Calculations on MgZn7O8 (space group #8) with r²SCAN yield a vibrational free energy (50 K) of 61 meV/atom, a vibrational free energy (100 K) of 59 meV/atom, a vibrational free energy (200 K) of 49 meV/atom, a vibrational free energy (298 K) of 31 meV/atom, a vibrational free energy (600 K) of -61 meV/atom and a vibrational free energy (1000 K) of -239 meV/atom.

With r²SCAN, we obtain for BaSrGa4O8 (space group #44) a static dielectric constant of 11.2.